DFT results

Q: What does r²SCAN give for the nearest metal to an H on metal at an O vacancy holding one H (charge -1; with two electrons trapped on metals) in non-crystalline In–Ga–Zn oxide with [In]:[Ga]:[Zn] = 2:1:2 (remark: such values missed their lab check; a learned potential made the glass; some sites may ionize in a larger cell; most sites are probably less stable than at charge +1)?
A: The ⁶⁷Zn QCC magnitude (C_Q), avg. of 7 sites where the metal is Zn is 24.2 MHz, the lower end of the range of ⁶⁷Zn C_Q magnitudes across 7 sites occupied by zinc is 7.8 MHz, the largest absolute ⁶⁷Zn quadrupole coupling constant C_Q among 7 sites occupied by Zn is 31.6 MHz and the site-to-site variation in the absolute ⁶⁷Zn quadrupole coupling constant C_Q (1σ, 7 zinc sites) is 9.4 MHz.

Task: estimate the HSE06 on r2SCAN geometries result for the nearest metal to an H on metal at an O vacancy holding one H (charge -1; with two electrons trapped on metals) in amorphous InGaZnO4 (cooled at 270 K/ps) (remark: such values missed their lab check; a learned potential made the glass; most sites may ionize in a larger cell; most sites include a lasting rearrangement of the glass; most sites are probably less stable than at charge +1).
Answer: ⁶⁷Zn QCC magnitude (C_Q), avg. of 9 sites where the metal is Zn 28.7 MHz, lower end of the range of ⁶⁷Zn C_Q magnitudes across 9 sites occupied by zinc 17.4 MHz, largest absolute ⁶⁷Zn quadrupole coupling constant C_Q among 9 sites occupied by Zn 54.3 MHz and site-to-site variation in the absolute ⁶⁷Zn quadrupole coupling constant C_Q (1σ, 9 zinc sites) 13.1 MHz

Q: What does HSE06 on r2SCAN geometries give for a metal with a share of the trapped electrons at an O vacancy holding one H (charge -1; with two electrons trapped on metals) in non-crystalline In–Ga–Zn oxide with [In]:[Ga]:[Zn] = 1:4:1 (remark: such values missed their lab check; a learned potential made the glass; some sites may ionize in a larger cell; some sites include a lasting rearrangement of the glass; most sites are probably less stable than at charge +1)?
A: The ⁶⁷Zn QCC magnitude (C_Q), avg. of 4 sites where the metal is Zn is 21.9 MHz, the lower end of the range of ⁶⁷Zn C_Q magnitudes across 4 sites occupied by zinc is 12.4 MHz, the largest absolute ⁶⁷Zn quadrupole coupling constant C_Q among 4 sites occupied by Zn is 37.0 MHz, the site-to-site variation in the absolute ⁶⁷Zn quadrupole coupling constant C_Q (1σ, 4 zinc sites) is 11.7 MHz, the gallium-71 quadrupolar coupling magnitude C_Q averaged across 31 sites where the atom is gallium is 25.5 MHz and the smallest magnitude of the ⁷¹Ga quadrupole coupling constant C_Q over 31 sites where the metal is Ga is 8.3 MHz.

Q: What does HSE06 on r2SCAN geometries give for the nearest metal to an H on metal at an O vacancy holding one H (charge +1) in amorphous Ga-Zn oxide (Ga:Zn = 1:1) (remark: such values missed their lab check; a learned potential made the glass; some sites include a lasting rearrangement of the glass)?
A: The ⁶⁷Zn QCC magnitude (C_Q), avg. of 10 sites where the metal is Zn is 22.6 MHz, the lower end of the range of ⁶⁷Zn C_Q magnitudes across 10 sites occupied by zinc is 8.5 MHz, the largest absolute ⁶⁷Zn quadrupole coupling constant C_Q among 10 sites occupied by Zn is 51.4 MHz and the site-to-site variation in the absolute ⁶⁷Zn quadrupole coupling constant C_Q (1σ, 10 zinc sites) is 11.4 MHz.